Calculated properties

1. coesite (SiO2) (space group C2/c), Ir incorporated on the Si sublattice (site 2 of 2), substituted fraction x = 1/8: MS-B86bl (remark: doubtful: it includes the strain energy of another functional's geometry) energy of substitution 10.45 eV
2. NaSe2 (space group I-42d), S incorporated on the Se sublattice (4-fold site), substituted fraction x = 1/32: DFT (LDA) (remark: doubtful: it includes the strain energy of another functional's geometry) energy of substitution -0.21 eV
3. ZnAl2O4 spinel (space group Fd-3m), Cr substituting for Al, 1 in 8: DFT-r2SCAN energy of substitution 2.21 eV
4. Mn3FeB4 (space group Pm), Cr substituting for Fe, 1 in 4: DFT-r2SCAN energy of substitution -0.24 eV
5. cubic Mg2Ge, Sn incorporated on the Mg sublattice, substituted fraction x = 1/32: PBEsol+D3(BJ) energy of substitution 1.24 eV
6. InIr2Mg (space group Fm-3m), Ca incorporated on the Mg sublattice, substituted fraction x = 1/8: optB86b-vdW (remark: doubtful: it includes the strain energy of another functional's geometry) energy of substitution 0.54 eV
7. CrSeBr, Sb incorporated on the Se sublattice in a sheet, substituted fraction x = 1/12: DFT-r2SCAN energy of substitution 2.45 eV
8. Y8Sb3Te4S (space group R-3m), Si incorporated on the Sb sublattice, substituted fraction x = 1/6: OFR2 (remark: doubtful: it includes the strain energy of another functional's geometry) energy of substitution 0.37 eV